First-principles data

Formula; Space group; System; Method; Remark; Result
Al2Se3; I41md, no. 109; -; WC; -; mean electron effective mass 0.30 m_e
FeRh4ZnCd2; P4/mmm, no. 123; -; DFT-PBEsol; not the ground state; volume 14.6 Å³/atom
alpha-Mn2O3; Ia-3, no. 206; -; AM05; -; net magnetic moment 1.60 μB/atom
Li2HAsS4; P1, no. 1; in the Li2HPS4 lattice; DFT-HSE06; -; mean electron effective mass 0.97 m_e